Simulation summary

Bi6ZrO12 in P1 | a calculation of effective masses (r2SCAN on HSE06's structure, without spin-orbit coupling) | electron density-of-states effective mass 2.78 m0 | hole DOS mass 3.05 m0 | direction-averaged hole mass 2.10 m0 | smallest splitting between the lowest and next conduction bands near the conduction band minimum 1.40 eV | smallest principal value of the conduction-band effective mass tensor 1.20 m0 | m*$_e$ along the heaviest axis 3.51 m0
K$_3$Ta(O$_2$)$_4$ in I$\bar{4}$2m, No. 121 | a calculation of effective masses (r2SCAN on HSE06's structure, without spin-orbit coupling) | electron density-of-states effective mass 2.99 m0 | hole DOS mass 8.65 m0 | direction-averaged hole mass 5.79 m0 | smallest splitting between the lowest and next conduction bands near the conduction band minimum 0.00 eV | smallest principal value of the conduction-band effective mass tensor 1.13 m0 | m*$_e$ along the heaviest axis 2.32 m0
indium telluride In$_2$Te$_5$ in C2/c, No. 15 | a calculation of effective masses (r2SCAN on HSE06+D3's structure, without spin-orbit coupling) | electron density-of-states effective mass 0.80 m0 | hole DOS mass 1.50 m0 | direction-averaged hole mass 0.55 m0 | smallest splitting between the lowest and next conduction bands near the conduction band minimum 0.00 eV | smallest principal value of the conduction-band effective mass tensor 0.47 m0 | m*$_e$ along the heaviest axis 1.68 m0
Ag$_2$SnTe$_2$S in Cmc2$_1$, No. 36 | r2SCAN+rVV10 | electron density-of-states effective mass 0.08 m0 | hole DOS mass 1.63 m0 | smallest splitting between the lowest and next conduction bands near the conduction band minimum 0.77 eV | smallest principal value of the conduction-band effective mass tensor 0.06 m0 | m*$_e$ along the heaviest axis 0.15 m0 | energy separation between the CBM and the opposite-spin conduction band edge 0.00 eV
Al$_5$As$_3$S$_3$ in Pmm2, No. 25 | r2SCAN+rVV10, without spin-orbit coupling, at 300 K | electron density-of-states effective mass 0.42 m0 | hole DOS mass 1.10 m0
Sr2PdO3 in Immm | r2SCAN+rVV10 | electron density-of-states effective mass 1.99 m0 | hole DOS mass 6.27 m0 | smallest splitting between the lowest and next conduction bands near the conduction band minimum 2.92 eV | smallest principal value of the conduction-band effective mass tensor 0.18 m0 | m*$_e$ along the heaviest axis 11.48 m0 | energy separation between the CBM and the opposite-spin conduction band edge 0.00 eV
Lu2Zr2O7 in C2/m | DFT-r2SCAN | electron density-of-states effective mass 0.51 m0 | hole DOS mass 3.45 m0 | smallest splitting between the lowest and next conduction bands near the conduction band minimum 0.61 eV | smallest principal value of the conduction-band effective mass tensor 0.47 m0 | m*$_e$ along the heaviest axis 0.56 m0 | energy separation between the CBM and the opposite-spin conduction band edge 0.00 eV
magnesium zirconium nitride MgZrN$_2$ in I4$_1$/amd, No. 141 | a calculation of effective masses (r2SCAN on HSE06's structure, without spin-orbit coupling) | electron density-of-states effective mass 0.39 m0 | hole DOS mass 1.28 m0 | direction-averaged hole mass 0.59 m0 | smallest splitting between the lowest and next conduction bands near the conduction band minimum 1.91 eV | smallest principal value of the conduction-band effective mass tensor 0.21 m0 | m*$_e$ along the heaviest axis 1.50 m0
chalcopyrite AgGaS$_2$ in I$\bar{4}$2d, No. 122 | r2SCAN, without spin-orbit coupling, at 300 K | electron density-of-states effective mass 0.18 m0 | hole DOS mass 1.20 m0
In3AsP2 in Cc | a calculation of effective masses (r2SCAN on HSE06's structure, without spin-orbit coupling) | electron density-of-states effective mass 0.06 m0 | hole DOS mass 1.18 m0 | direction-averaged hole mass 0.48 m0 | smallest splitting between the lowest and next conduction bands near the conduction band minimum 0.82 eV | smallest principal value of the conduction-band effective mass tensor 0.06 m0 | m*$_e$ along the heaviest axis 0.06 m0
gallium aluminum oxide GaAlO$_3$ in Pna2$_1$, No. 33 | a calculation of effective masses (r2SCAN on HSE06's structure, without spin-orbit coupling) | electron density-of-states effective mass 0.34 m0 | hole DOS mass 12.80 m0 | direction-averaged hole mass 12.09 m0 | smallest splitting between the lowest and next conduction bands near the conduction band minimum 2.16 eV | smallest principal value of the conduction-band effective mass tensor 0.34 m0 | m*$_e$ along the heaviest axis 0.34 m0
rubidium potassium aluminum fluoride Rb$_2$KAlF$_6$ in Fm$\bar{3}$m, No. 225 | DFT-r2SCAN | electron density-of-states effective mass 0.50 m0 | hole DOS mass 27.39 m0 | smallest splitting between the lowest and next conduction bands near the conduction band minimum 2.14 eV | smallest principal value of the conduction-band effective mass tensor 0.51 m0 | m*$_e$ along the heaviest axis 0.51 m0 | energy separation between the CBM and the opposite-spin conduction band edge 0.00 eV